Calculated properties

| crystal | symmetry | functional | E_mix (ref. LiGaSTe and LiGaSSe, both Cc) [meV/atom] |
|---|---|---|---|
| Li4Ga4S4TeSe3 | P1 | DFT-HSE06 | 4.978 |